Simulation summary

DFT-r2SCAN predicts that Zr<sub>11</sub>CeO<sub>24</sub> (No. 8) has a net magnetic moment of 0.00 μB per atom.